α-cristobalite SiO2(101) with a single-silanol density of 4.9 nm⁻², reaction O-SiH(NMe2)2* + Me2NNH2 → O-SiH(NMe2)(NHNMe2)* + HNMe2 (co-reactant's ligand exchange; following O-H* + SiH(NMe2)3 → O-SiH(NMe2)2* + HNMe2; the grafted Si is bonded to one O of the surface), slab area 1.63 nm² per cell by HSE06-D3(BJ)//r²SCAN+rVV10 (remark: r2SCAN+rVV10 missed its lab check on barriers; a higher saddle may lie on the way) => activation barrier (from the adsorbed state) 1.35 eV, transition-state energy (relative to the separated reactants) 0.28 eV, reverse barrier (from the adsorbed products) 0.99 eV